When an O atom (bonded to 1 Ga and 2 Zn; 2.43 Å from the defect) at interstitial H (charge +1; as a hydroxyl; nearest metals Ga at 2.6 Å, In at 2.8 Å, Ga at 2.9 Å, Zn at 3.0 Å and Zn at 3.4 Å) in amorphous InGaZnO$_4$ with a low mass density of 4.75 g cm⁻³ is calculated with r²SCAN (remark: such values missed their lab check; a learned potential made the glass), the quadrupole coupling C_Q of ¹⁷O is 3.63 MHz and the field-gradient asymmetry η is 0.46.